## Ti₂ZrGe in Cmcm
DFT (r2SCAN) results
max. atomic-sphere spin moment ms: 0.61 Bohr magnetons

## Pt₄Ni₃Ta in I4/mmm
DFT (r2SCAN) results
max. atomic-sphere spin moment ms: 0.83 Bohr magnetons